We ran r²SCAN+rVV10 on C14H13BClF2N3O [P-1] and found that its average QTAIM atomic volume of C is 9.4 Å3, its average QTAIM atomic volume of H is 6.1 Å3, its average QTAIM atomic volume of B is 1.1 Å3, its average QTAIM atomic volume of O is 15.0 Å3, its average QTAIM atomic volume of N is 13.0 Å3 and its average QTAIM atomic volume of Cl is 28.4 Å3.

We ran r2SCAN meta-GGA on Sc3Cu [Immm] and found that its average QTAIM atomic volume of Sc is 15.9 Å3 and its average QTAIM atomic volume of Cu is 29.9 Å3.

When Ti3Mn2RuSi3 [Amm2] is calculated with r2SCAN meta-GGA, the average QTAIM atomic volume of Ti is 9.9 Å3, the average QTAIM atomic volume of Mn is 13.1 Å3, the average QTAIM atomic volume of Ru is 18.6 Å3 and the average QTAIM atomic volume of Si is 16.5 Å3.

When La3YAg4 [P4/mmm] is calculated with r2SCAN meta-GGA, the average QTAIM atomic volume of La is 25.0 Å3, the average QTAIM atomic volume of Y is 17.3 Å3 and the average QTAIM atomic volume of Ag is 30.4 Å3.

When Ca3Ni7Al2 [R-3m] is calculated with r2SCAN meta-GGA, the average QTAIM atomic volume of Ca is 12.9 Å3, the average QTAIM atomic volume of Ni is 18.0 Å3 and the average QTAIM atomic volume of Al is 7.8 Å3.

We ran r2SCAN meta-GGA on Na2InGaO4 [P2/m] and found that its average QTAIM atomic volume of Na is 7.8 Å3, its average QTAIM atomic volume of In is 11.5 Å3, its average QTAIM atomic volume of Ga is 7.6 Å3 and its average QTAIM atomic volume of O is 14.0 Å3.

When BiNiRhO6 [P4_2nm] is calculated with r²SCAN+U, the average QTAIM atomic volume of Bi is 13.0 Å3, the average QTAIM atomic volume of Ni is 8.5 Å3, the average QTAIM atomic volume of Rh is 10.3 Å3 and the average QTAIM atomic volume of O is 11.9 Å3.

We ran r2SCAN meta-GGA on LaNiIn [Pnma] and found that its average QTAIM atomic volume of La is 23.1 Å3, its average QTAIM atomic volume of Ni is 19.7 Å3 and its average QTAIM atomic volume of In is 23.8 Å3.

We ran r2SCAN meta-GGA on Ni2MnSi [P4/mmm] and found that its average QTAIM atomic volume of Ni is 11.6 Å3, its average QTAIM atomic volume of Mn is 9.8 Å3 and its average QTAIM atomic volume of Si is 12.7 Å3.

When La2AuIn3 [Pmm2] is calculated with r2SCAN meta-GGA, the average QTAIM atomic volume of La is 24.5 Å3, the average QTAIM atomic volume of Au is 29.4 Å3 and the average QTAIM atomic volume of In is 28.5 Å3.

When C10H9NO6Zn [P-1] is calculated with r²SCAN+rVV10, the average QTAIM atomic volume of N is 13.3 Å3, the average QTAIM atomic volume of H is 4.9 Å3, the average QTAIM atomic volume of Zn is 10.8 Å3, the average QTAIM atomic volume of C is 8.6 Å3 and the average QTAIM atomic volume of O is 16.4 Å3.

When Ag2InSnS4 [Pmn2_1] is calculated with r²SCAN+rVV10, the average QTAIM atomic volume of Ag is 22.4 Å3, the average QTAIM atomic volume of In is 19.4 Å3, the average QTAIM atomic volume of Sn is 22.3 Å3 and the average QTAIM atomic volume of S is 27.6 Å3.

We ran r²SCAN+rVV10 on Ta3Se2 [Aem2] and found that its average QTAIM atomic volume of Ta is 17.0 Å3 and its average QTAIM atomic volume of Se is 24.0 Å3.

When LaRh2Sn2 [I4/mmm] is calculated with r2SCAN meta-GGA, the average QTAIM atomic volume of La is 23.3 Å3, the average QTAIM atomic volume of Rh is 21.4 Å3 and the average QTAIM atomic volume of Sn is 22.3 Å3.

We ran r²SCAN+rVV10 on Cs2LiYbAt6 [Fm-3m] and found that its average QTAIM atomic volume of Cs is 43.4 Å3, its average QTAIM atomic volume of Li is 4.1 Å3, its average QTAIM atomic volume of Yb is 16.8 Å3 and its average QTAIM atomic volume of At is 56.8 Å3.

We ran r2SCAN meta-GGA on LaRuZn2 [P2_1/m] and found that its average QTAIM atomic volume of La is 21.6 Å3, its average QTAIM atomic volume of Ru is 21.2 Å3 and its average QTAIM atomic volume of Zn is 16.9 Å3.

We ran r2SCAN meta-GGA on Ba2Zn3SnGe4 [P-4m2] and found that its average QTAIM atomic volume of Ba is 26.3 Å3, its average QTAIM atomic volume of Zn is 17.6 Å3, its average QTAIM atomic volume of Sn is 25.3 Å3 and its average QTAIM atomic volume of Ge is 25.4 Å3.

When Y6NiSe3S2 [C2/m] is calculated with r2SCAN meta-GGA, the average QTAIM atomic volume of Y is 15.9 Å3, the average QTAIM atomic volume of Ni is 30.1 Å3, the average QTAIM atomic volume of Se is 31.7 Å3 and the average QTAIM atomic volume of S is 27.8 Å3.

When Ca2Au2Pb [P4/mbm] is calculated with r2SCAN meta-GGA, the average QTAIM atomic volume of Ca is 13.9 Å3, the average QTAIM atomic volume of Au is 30.9 Å3 and the average QTAIM atomic volume of Pb is 35.0 Å3.

We ran r2SCAN meta-GGA on SrPtN [P4/mmm] and found that its average QTAIM atomic volume of Sr is 17.6 Å3, its average QTAIM atomic volume of Pt is 26.6 Å3 and its average QTAIM atomic volume of N is 12.8 Å3.

When Ag5AuIn2 [Pbam] is calculated with r2SCAN meta-GGA, the average QTAIM atomic volume of Ag is 18.0 Å3, the average QTAIM atomic volume of Au is 21.5 Å3 and the average QTAIM atomic volume of In is 17.8 Å3.

When monoclinic CuF2 [P21/c] is calculated with r2SCAN meta-GGA, the average QTAIM atomic volume of Cu is 9.3 Å3 and the average QTAIM atomic volume of F is 12.6 Å3.

When LaZn2In2 [I4/mmm] is calculated with r2SCAN meta-GGA, the average QTAIM atomic volume of La is 24.6 Å3, the average QTAIM atomic volume of Zn is 19.4 Å3 and the average QTAIM atomic volume of In is 24.6 Å3.

When CePd2Al2 [P4/nmm] is calculated with r2SCAN meta-GGA, the average QTAIM atomic volume of Ce is 21.3 Å3, the average QTAIM atomic volume of Pd is 27.9 Å3 and the average QTAIM atomic volume of Al is 9.6 Å3.

When LaGeSi [Imma] is calculated with r2SCAN meta-GGA, the average QTAIM atomic volume of La is 23.1 Å3, the average QTAIM atomic volume of Ge is 23.7 Å3 and the average QTAIM atomic volume of Si is 21.9 Å3.

We ran r2SCAN meta-GGA on Y3Al [Pm-3m] and found that its average QTAIM atomic volume of Y is 22.9 Å3 and its average QTAIM atomic volume of Al is 40.7 Å3.

We ran r2SCAN meta-GGA on Mg2Pd6P [Immm] and found that its average QTAIM atomic volume of Mg is 6.2 Å3, its average QTAIM atomic volume of Pd is 20.1 Å3 and its average QTAIM atomic volume of P is 10.8 Å3.

When C8H10ClNO3 [P-1] is calculated with r²SCAN+rVV10, the average QTAIM atomic volume of C is 9.6 Å3, the average QTAIM atomic volume of H is 4.1 Å3, the average QTAIM atomic volume of O is 17.8 Å3, the average QTAIM atomic volume of N is 13.8 Å3 and the average QTAIM atomic volume of Cl is 32.0 Å3.

We ran r²SCAN+rVV10 on C18H14BrN3O2 [P-1] and found that its average QTAIM atomic volume of C is 9.4 Å3, its average QTAIM atomic volume of H is 6.1 Å3, its average QTAIM atomic volume of O is 18.8 Å3, its average QTAIM atomic volume of N is 11.5 Å3 and its average QTAIM atomic volume of Br is 37.7 Å3.

When BiSb2 [C2/m] is calculated with r²SCAN+rVV10, the average QTAIM atomic volume of Bi is 35.2 Å3 and the average QTAIM atomic volume of Sb is 33.8 Å3.

When Zn2HfO4 [C2/m] is calculated with r2SCAN meta-GGA, the average QTAIM atomic volume of Zn is 11.0 Å3, the average QTAIM atomic volume of Hf is 10.1 Å3 and the average QTAIM atomic volume of O is 14.2 Å3.

When ZrHg2In [P4/mmm] is calculated with r2SCAN meta-GGA, the average QTAIM atomic volume of Zr is 16.3 Å3, the average QTAIM atomic volume of Hg is 23.9 Å3 and the average QTAIM atomic volume of In is 21.5 Å3.